formula; case; theory; remark; bond length F-S [Å]; height above the adsorbate-free surface's top heavy atom [Å]
bare Ge(100), with buckled dimers (p(2×2)); "F atom (in F2S; bonded to S; one of 2 alike) of reacted SF4 (split into F2S (on Ge) and 2 × F (on Ge)), coverage 0.78 per nm²"; r2SCAN+rVV10; other products may be lower; 1.61; 2.3